Calculated properties

Task: estimate the PBEsol result for RbSiH2 [C2].
Answer: transverse speed of sound in a polycrystal 1.150 km/s and elastic Debye temperature 135.6 K

Task: estimate the PBEsol result for CuAgMnSbS4 [No. 82].
Answer: net moment 0.50 μB/atom

Q: What does PBEsol give for zinc-blende boron phosphide [No. 216] (+1.5% shear, axes [110] and [001])?
A: The energy relative to the unstrained cell is 1.521 meV/atom and the shear stress is 2.822 GPa.

Task: estimate the LDA result for Rb2CaMgF6 [No. 225] (under 1.5 GPa pressure).
Answer: volume 14.1 Å³/atom